| formula | symmetry | case | method | remark | RMS atomic displacement from lattice sites [angstrom] | largest principal strain against the perfect crystal at equal volume, in any cell, uncertain by up to 2 points [%] |
|---|---|---|---|---|---|---|
| Al | Fm-3m | random distribution of Br on the Al sublattice, concentration of 2.9 per 100 host sites | PBEsol | many defects may have changed form on relaxing | 0.18 | 2.0 |